| compound | space group | system | method | result |
|---|---|---|---|---|
| hexagonal magnesium nickel germanide (MgNi6Ge6) | P6/mmm | (10-11) surface plane, slab thickness = 7.6 Å | DFT-PBEsol | average DOS within approximately ±0.2 eV of the Fermi level 0.527 states/eV per atom |
| ScZrRuCo | P4mm | (110) surface, 9.0 Å film | DFT-HSE06 | average DOS within approximately ±0.2 eV of the Fermi level 0.393 states/eV per atom; DOS spin polarization near EF -8.00 % |
| tetragonal TiNbWAl intermetallic | P4mm | (110) surface plane, slab thickness = 9.2 Å | DFT-PBEsol | average DOS within approximately ±0.2 eV of the Fermi level 0.861 states/eV per atom |
| orthorhombic ordered Ta0.5Nb1.5C | Pmn21 | (010) surface plane, slab thickness = 10.9 Å | r²SCAN+SOC | average DOS within approximately ±0.2 eV of the Fermi level 0.554 states/eV per atom |